Computed values

At the r2SCAN level, rhombohedral LaMg2Ni9 (#166) shows a first-neighbor distance r(Ni–Ni) of 2.38 angstrom, a first-neighbor distance r(Mg–Ni) of 2.79 angstrom and a first-neighbor distance r(La–Ni) of 2.81 angstrom.